Computed values

formula	space group	theory	formation energy [eV per atom]
TiZnSi	Cmcm	PBEsol	-0.41